Simulation summary

α-cristobalite SiO2(101) surface with 4.9 single silanol groups per nm², band of the torsion of OH bonded to Si (one mode per cell) at the reacting site after the step O-H* + Hf(OiPr)4 → O-Hf(OiPr)3* + iPrOH, A_cell = 1.6 nm² | r2SCAN+rVV10 (remark: such values missed their lab check in r2SCAN+rVV10; the product may have lower forms) | harmonic frequency 810 cm⁻¹ | harmonic frequency of the deuterated isotopologue (D replacing H) 590 cm⁻¹
the reaction cyclo[CCH(O)CH2CH2CCHCH2CH2]* → cyclo[CCCH2CH2CCH(O)CH2CH2]* + H* on Ir(100) | rev-vdW-DF2 (remark: this method missed its lab check) | activation energy from the adsorbed reactant 0.26 eV
indium zinc oxide (amorphous, 1 In per 2 Zn), Zn atom (bonded to 4 O; 2.11 Å from the defect) at an O vacancy (charge 0; the missing O was bonded to 2 In and 2 Zn; nearest metals Zn at 2.1 Å, Zn at 2.2 Å, In at 2.3 Å, In at 2.6 Å and Zn at 3.3 Å) | LAK on r2SCAN geometries (remark: such values missed their lab check; a learned potential made the glass; the sign means little, as η is near 1) | ⁶⁷Zn quadrupole coupling constant (C_Q) -24.1 MHz
hydroxylated anatase TiO2(001) (4.7 terminal OH nm⁻²), reaction O-H* + O-Ti(NEtMe)3* → (O)2Ti(NEtMe)2* + HNEtMe (later ligand exchange; following O-H* + Ti(NEtMe)4 → O-Ti(NEtMe)3* + HNEtMe; the grafted Ti is bonded to one O of the surface), lateral cell area of 1.28 nm² | r2SCAN+rVV10 (remark: the starting surface has a lower form) | zero-point correction to the reaction barrier measured from an intermediate state -0.01 eV
the reaction Al(dmap)Cl* → Al(dmap)* + Cl* on Al-terminated NiAl(100), dmap: 1-dimethylamino-2-propoxide | RPBE//rev-vdW-DF2 | activation energy from the adsorbed reactant 0.06 eV
surface reaction CH3CH(CH3)OH* → CH3C(CH3)OH* + H* over Rh(111) at a Me-amd coverage of 2.5 per nm², 1.57 nm² cell, Me-amd: N,N'-dimethylacetamidinate | optB88-vdW//rev-vdW-DF2 (remark: the same calculation in rev-vdW-DF2 missed its lab check on clean surfaces' barriers; any barrier to entering the layer is left out) | transition-state energy relative to the gas-phase reactant 0.17 eV
amorphous In-Ga-Zn oxide (In:Ga:Zn = 1:4:1), 12 In atoms, defect-free, quenched sample 8 | HSE06 on r2SCAN geometries (remark: such values missed their lab check, which had only other elements; a learned potential made the glass) | mean absolute C_Q(¹¹⁵In) (all sites) 176 MHz | mean absolute value of C_Q (e²qQ/h) for ¹¹⁵In in the 3 InO5 polyhedra 182 MHz | mean absolute value of C_Q (e²qQ/h) for ¹¹⁵In in the 7 InO6 polyhedra 160 MHz
Al3Hf [I4/mmm], free-standing 0.23 nm thick (112) film, D022 structure, 1 atomic layer, 300 K, current along [1-10] | RPBE on rescaled r2SCAN geometries (remark: not checked against measurements; the relaxation wasn't fully converged; functionals differ widely on its moments) | Sharvin conductance per unit width 1.25 G₀/nm | Sharvin conductance per unit cross section G_Sh/A 0.407 ×10¹⁵ S/m² | ballistic conductance per unit area normalised by its bulk value 0.896 | (σ/τ)/(σ/τ)_bulk at equal constant τ 0.413
wurtzite gallium(III) nitride [P63mc], indium-on-gallium substitution complexed with a lithium-on-gallium substitution (In_Ga–Li_Ga), charge 0, spin 1, about C1 symmetry, nucleus: In with 4 N at 2.09 to 2.12 Å, part of the defect, 3.81 Å from the atom with the most spin | HSE06 (remark: the isotropic part lacks core polarization) | ¹¹⁵In isotropic hyperfine constant -14.4 MHz | axial component of the ¹¹⁵In hyperfine tensor, (A∥ − a_iso)/2 1.90 MHz
Mg-decorated (11-23)[1-100] symmetric tilt grain boundary in hcp Ru, sitting substitutionally on Ru positions, solute excess counted as 3.63 solute atoms per nm² | PBEsol + Landauer transport (remark: the same calculation in r2SCAN missed its lab check on pure metals' clean boundaries; may not be converged) | ΔRA relative to the clean boundary 0.064 fΩ m² | area-specific resistance 0.711 fΩ m² | mean electron reflection probability 55.2 % | specific Landauer conductance (per unit area) 0.7760 ×10¹⁵ S/m²
fourth intermediate in the aqueous cleavage of the Ge-N bond of GeF3-NH2 (a cluster model of the oxidised surface of a nitride of Ge) by F⁻, 3 further explicit waters, etchant at 1 mol/L, associative path; at this point: adduct | ωB97M-V/SMD//B3LYP-D4 | Wiberg bond order (WBO) of the germanium–nitrogen bond to the leaving group 0.48 | net atomic charge of the germanium centre from intrinsic atomic orbitals 1.82 e | partial charge on the leaving nitrogen from intrinsic atomic orbital analysis -0.74 e | Wiberg bond order (WBO) of the new germanium–oxygen bond 0.64
Sn-decorated Σ3 (112)[1-10] coherent twin boundary of bcc W, sitting substitutionally on W positions, solute excess counted as 1.36 solute atoms per nm² | LAK + Landauer transport (remark: the same calculation in r2SCAN missed its lab check on pure metals' clean boundaries; the functionals differ widely on the added resistance; may not be converged) | ΔRA relative to the clean boundary 0.33 fΩ m² | area-specific resistance 1.43 fΩ m² | mean electron reflection probability 51.2 % | specific Landauer conductance (per unit area) 0.3571 ×10¹⁵ S/m²